r²SCAN predicts that a (210)-oriented surface of Mg$_5$Pd$_6$Ag$_4$Si$_{16}$ (#216) has an E$_{vac}$ − E$_F$ of 4.4 eV.